Calculated properties

PBEsol+D3(BJ) run on Cu2InGaSe4 (I-42m, #121) finished: cell volume per atom = 22.2 Å3/atom
DFT-PBEsol run on Zr2Pt2GeSi (R3m) finished: elastic constant C13 = 111.5 GPa, elastic constant C33 = 269.7 GPa, elastic constant C44 = 60.67 GPa, polycrystalline Poisson's ratio ν (Hill average) = 0.322, v_L (polycrystal) = 5.067 km/s, aggregate shear-wave velocity V_S = 2.598 km/s
r2SCAN+rVV10 run on Ru2O2IBr3 (P1) finished: calculated density = 5.793 g/cm^3, average nearest-neighbour interatomic distance = 2.207 angstrom, unit cell dimension a = 3.677 angstrom, unit cell dimension b = 6.722 angstrom, cell parameter along the c axis = 7.565 angstrom, Ru-site bond length averaged over the 2 nearest neighbours = 1.839 angstrom
PET-OMat-S (machine-learned potential) run on BaPtZn (P63/mmc), +1% uniaxial strain along [11-20] (remark: without LO-TO splitting) finished: highest optical phonon frequency at Γ = 164 cm⁻¹
TM run on Ti2IrAl5 (C222, #21) finished: cell volume per atom = 15.0 Å3/atom
DFT-PBEsol run on Ti2Zn (P-62m, #189) finished: cell volume per atom = 15.6 Å3/atom
DFT-HSE06 run on platinum monoboride (Pnma, #62), at the lattice parameters of NiB finished: calculated energy band gap = 0.00 eV
r2SCAN+D3(BJ)-ATM run on KHfF5 (Immm) finished: formation energy per atom = -3.79 eV atom⁻¹
mTASK run on Al3PAs2 (P3m1, #156) finished: calculated energy band gap = 2.60 eV
DFT-PBEsol run on AlY2LuO6 (P3m1) finished: average electron effective mass = 0.49 m_e
MS1 run on Mo6AgNi (Pm-3, #200) finished: formation energy per atom = 0.25 eV atom⁻¹
PET-MAD-S 1.6 (machine-learned potential) run on ZnScIrPt (F-43m, #216) finished: lowest q = 0 optical phonon frequency ν_opt (minus sign if imaginary) = 119.6 cm⁻¹
mBEEF run on CsSbCl6 (R-3) finished: formation energy per atom = -1.29 eV atom⁻¹
AM05 run on Lu4NbV3Si4 (I-42m, #121) finished: electronic density of states near the Fermi level (within about 0.4 eV) = 0.856 states/eV per atom
SCAN run on Ti2NbAl5 (I4/mmm, #139) finished: electronic density of states near the Fermi level (within about 0.2 eV) = 0.556 states/eV per atom
DFT (LDA) run on BiAsSe (C2/m, #12), 2 GPa finished: lowest q = 0 optical phonon frequency ν_opt (minus sign if imaginary) = -49.72 cm⁻¹
GFN1-xTB (tight binding) run on Ge3C (C2/m, #12) finished: Debye temperature from elastic constants = 387.1 K
DFT (LDA) run on KGaSiS4 (I-4, #82) finished: formation energy per atom = -1.00 eV atom⁻¹
GW (G0W0 from r2SCAN) run on HgBe5S3Se3 (P3m1, #156) finished: calculated direct band gap = 2.541 eV
HSE03 run on MgRhCuSn (F-43m, #216) finished: electronic density of states near the Fermi level (within about 0.2 eV) = 0.331 states/eV per atom, ⟨v_F⟩ = 9.777 10⁵ m/s, arithmetic mean of the Voigt and Reuss shear moduli = 39.05 GPa, Young's modulus E in the Hill approximation = 106.0 GPa, elastic constant C11 = 142.2 GPa, elastic constant C12 = 113.8 GPa
DFT-PBEsol run on Mn2RhIn (F-43m, #216) (remark: not the ground state) finished: electronic density of states near the Fermi level (within about 0.2 eV) = 1.004 states/eV per atom, ⟨v_F⟩ = 2.282 10⁵ m/s, spin polarisation near the Fermi level = -50.74 %, elastic constant C11 = 119.0 GPa, elastic constant C12 = 131.3 GPa, elastic constant C44 = 94.65 GPa
DFT-PBEsol run on GaAlAsSb (Pmm2, #25), biaxially strained by -2.4% in the (001) plane, cell otherwise fixed finished: energy difference ΔE with respect to the unstrained lattice = 13.48 meV per atom, ⟨σ_∥⟩ (tension positive) = -3.667 GPa
rev-vdW-DF2 run on RePt8 (I4/mmm, #139) finished: calculated energy band gap = 0.00 eV
DFT-PBEsol run on Sn3Pb2Si3 (P3m1, #156), at the lattice parameters of Sn3Ge2Si3 (remark: without LO-TO splitting) finished: highest optical phonon frequency at Γ = 390 cm⁻¹